{"formula": "BaCd2CuO4", "sg": "Amm2", "xc": "PBEsol+SOC", "remark": "doubtful: it includes the strain energy of another functional's geometry", "excess enthalpy over a mechanical mixture of Cmmm BaCu3O4 and Cmmm BaCd3O4 [meV per atom]": 63.81}